DFT results

- SnPb₂Hg (Cm): DFT (PBEsol) density of states at the Fermi level 0.496 states/eV per atom, Fermi-surface average of v_F 10.36 10⁵ m/s
- InCd (Cmmm), (010) facet, d_slab = 18.9 Å: DFT (PBE) (remark: doubtful) density of states at the Fermi level 0.434 states/eV per atom
- Nb2W3S5Se5 (Cm), sheet, 2 layers: r2SCAN meta-GGA (remark: doubtful) density of states at the Fermi level 0.280 states/eV per atom
- NbTa₂Ge₆ (C222), (001) facet, d_slab = 13.5 Å: DFT (PBEsol) density of states at the Fermi level 0.709 states/eV per atom
- NiSi (Pmmn), (010) facet, d_slab = 4.9 Å: LDA (VWN) density of states at the Fermi level 0.483 states/eV per atom
- Fe₆LiGe₄ (R3̄m), (101̄1) facet, d_slab = 8.4 Å: DFT (PBEsol) (remark: not the ground state) density of states at the Fermi level 0.869 states/eV per atom, degree of spin polarisation around E_F -49.61 %, maximum local spin moment 1.880 μ_B
- Nb₂Zr (Fmmm), (010) facet, d_slab = 9.9 Å: revPBE (remark: doubtful) density of states at the Fermi level 1.565 states/eV per atom
- In3AsP2 (P4mm), (110) surface, 11.3 Å film: DFT (PBEsol) density of states at the Fermi level 0.432 states/eV per atom
- Si₂CGe (R3m), (112̄0) facet, d_slab = 10.1 Å: DFT (PBEsol) (remark: doubtful: the cells may differ in a second way, such as a distortion that only some of them made, so their differences needn't come from the stated change) density of states at the Fermi level 0.300 states/eV per atom
- InCa₂N (Cmcm): vdW-DF-cx (remark: doubtful) density of states at the Fermi level 0.275 states/eV per atom
- NiCo₂Si₆ (I4/mmm): DFT (PBE) density of states at the Fermi level 0.235 states/eV per atom
- SnNbSeS₃ (Pm), 2D slab, 2-layer slab: PBE+D3(BJ) density of states at the Fermi level 0.475 states/eV per atom